Calculated properties

| formula | symmetry | case | theory | remark | result |
|---|---|---|---|---|---|
| beta-MoB2 | - | - | HISS | - | near-Fermi-level density of states (DOS, window half-width ≈ 0.4 eV) 0.234 states/eV per atom |
| ZrTi3Fe4 | P4/mmm | neutral Fe-site vacancy (V_Fe), 32-atom cell | r²SCAN+rVV10 | - | near-Fermi-level density of states (DOS, window half-width ≈ 0.4 eV) 0.338 states/eV per atom |
| PdPtSb2 | P-3m1 | - | hybrid DFT (HSE06) | - | near-Fermi-level density of states (DOS, window half-width ≈ 0.4 eV) 0.389 states/eV per atom |
| Zr6CuBi2 | P-62m | - | HSE12s+SOC | - | near-Fermi-level density of states (DOS, window half-width ≈ 0.4 eV) 0.639 states/eV per atom |
| RuCo2Ni | P4/mmm | neutral Co-site vacancy (V_Co), 32-atom cell | DFT (r2SCAN) | - | near-Fermi-level density of states (DOS, window half-width ≈ 0.4 eV) 0.881 states/eV per atom; spin polarization near the Fermi level -34.12 %; M_tot per cell 46.64 μ_B; maximum local spin moment 2.095 μ_B |
| Y8ZnTe4Se3 | R-3m | - | r²SCAN+SOC | - | near-Fermi-level density of states (DOS, window half-width ≈ 0.4 eV) 0.415 states/eV per atom |
| Sn2Ge3 | Cm | - | r²SCAN+SOC | - | near-Fermi-level density of states (DOS, window half-width ≈ 0.4 eV) 0.043 states/eV per atom |
| W3VS5Se3 | P3m1 | neutral S-site vacancy (v_S) (site 5 of 5), 36-atom cell | r²SCAN+D3(BJ) | - | near-Fermi-level density of states (DOS, window half-width ≈ 0.4 eV) 0.122 states/eV per atom; spin polarization near the Fermi level -34.56 %; M_tot per cell 2.88 μ_B; maximum local spin moment 0.962 μ_B |
| Ti4SnN2O | P-6m2 | neutral Ti-site vacancy (V_Ti) (3-fold site), 32-atom cell | r²SCAN+SOC | - | near-Fermi-level density of states (DOS, window half-width ≈ 0.4 eV) 0.483 states/eV per atom |
| L12 AuCu3 | Pm-3m | Mg dopant on a Cu site (Mg_Cu), 16.7% Mg | DFT-PBEsol | - | near-Fermi-level density of states (DOS, window half-width ≈ 0.4 eV) 0.302 states/eV per atom |
| Sr3Zn2Sn2 | C2/m | Ca substituting for Sr (12-fold site), 1 in 15 | r²SCAN+rVV10 | - | near-Fermi-level density of states (DOS, window half-width ≈ 0.4 eV) 0.420 states/eV per atom |
| ZrNbCoSi2 | I-4m2 | Fe dopant on a Co site (Fe_Co), 1 in 5 | DFT-PBEsol | - | near-Fermi-level density of states (DOS, window half-width ≈ 0.4 eV) 0.819 states/eV per atom; spin polarization near the Fermi level 2.03 %; M_tot per cell 8.1 μ_B; maximum local spin moment 1.774 μ_B |
| In2Se | P-3m1 | Cd dopant on an In site (Cd_In), 1 in 18 | DFT (r2SCAN) | doubtful | near-Fermi-level density of states (DOS, window half-width ≈ 0.4 eV) 0.261 states/eV per atom |
| In2Al2NAs3 | Amm2 | Cd dopant on an In site (Cd_In) (next to 2 As and 2 N), 12.5% Cd | hybrid DFT (HSE06) | - | near-Fermi-level density of states (DOS, window half-width ≈ 0.4 eV) 0.208 states/eV per atom |
| ZrPt3S2Se6 | P3m1 | - | r²SCAN+D3(BJ) | - | near-Fermi-level density of states (DOS, window half-width ≈ 0.4 eV) 0.137 states/eV per atom |
| Cu5Ge | Cmmm | - | rVV10 | - | near-Fermi-level density of states (DOS, window half-width ≈ 0.4 eV) 0.320 states/eV per atom |
| TiNb2Pt | P42/mmc | - | vdW-DF3-opt1 | - | near-Fermi-level density of states (DOS, window half-width ≈ 0.4 eV) 0.920 states/eV per atom |
| 1T-VS2 | P-3m1 | - | rVV10 | - | near-Fermi-level density of states (DOS, window half-width ≈ 0.4 eV) 0.631 states/eV per atom; spin polarization near the Fermi level 9.89 %; maximum local spin moment 0.561 μ_B |
| Ca5Pd2Ge | Fmmm | - | HSEsol | - | near-Fermi-level density of states (DOS, window half-width ≈ 0.4 eV) 0.434 states/eV per atom |
| BaPdP | P213 | S dopant on a P site (S_P), 1 in 16 | r²SCAN+D3(BJ)+SOC | - | near-Fermi-level density of states (DOS, window half-width ≈ 0.4 eV) 0.412 states/eV per atom |
| YRh5SnP2 | P4/mmm | neutral P vacancy, 36-atom cell | HISS | - | near-Fermi-level density of states (DOS, window half-width ≈ 0.4 eV) 0.354 states/eV per atom |
| HfPdIn | P31m | - | DFT-PBEsol | - | near-Fermi-level density of states (DOS, window half-width ≈ 0.4 eV) 0.498 states/eV per atom |
| Nb2VCN2 | Pm | O dopant on a C site (O_C) (site 1 of 2), 1 in 4 | HSE12s | - | near-Fermi-level density of states (DOS, window half-width ≈ 0.4 eV) 0.297 states/eV per atom |
| Nb3Mo3Al2C4 | P3m1 | neutral C-site vacancy (V_C) (site 4 of 4), 48-atom cell | hybrid DFT (HSE06) | - | near-Fermi-level density of states (DOS, window half-width ≈ 0.4 eV) 0.384 states/eV per atom |
| W2Ru5Co | Amm2 | - | rSCAN | - | near-Fermi-level density of states (DOS, window half-width ≈ 0.4 eV) 0.882 states/eV per atom |
| Mg6Sb2N | Fm-3m | - | r²SCAN-L | - | near-Fermi-level density of states (DOS, window half-width ≈ 0.4 eV) 0.436 states/eV per atom |
| Ba2ZrCrO6 | I4/mmm | neutral Cr self-interstitial (Cr_i), 30-atom cell | r²SCAN-L | - | near-Fermi-level density of states (DOS, window half-width ≈ 0.4 eV) 0.258 states/eV per atom; spin polarization near the Fermi level 99.99 %; M_tot per cell 12 μ_B; maximum local spin moment 3.371 μ_B |
| Ca4Cd3HgGe4 | I-42m | - | SG4 | - | near-Fermi-level density of states (DOS, window half-width ≈ 0.4 eV) 0.288 states/eV per atom; enthalpy of mixing ΔH_mix from the P4/nmm end members CaHgGe and CaCdGe -2.747 meV per atom |
| Ta2TiSi2C5 | P3m1 | - | optB88-vdW | - | near-Fermi-level density of states (DOS, window half-width ≈ 0.4 eV) 0.336 states/eV per atom |
| Ag3Sn | P63/mmc | neutral interstitial N atom (N_i), 24-atom cell | DFT-PBEsol | - | near-Fermi-level density of states (DOS, window half-width ≈ 0.4 eV) 0.283 states/eV per atom |
| PtSbSe | P213 | - | DFT (r2SCAN) | - | near-Fermi-level density of states (DOS, window half-width ≈ 0.4 eV) 0.404 states/eV per atom |
| Zr3SnTe8 | P63mc | - | MGGAC | - | near-Fermi-level density of states (DOS, window half-width ≈ 0.4 eV) 0.241 states/eV per atom |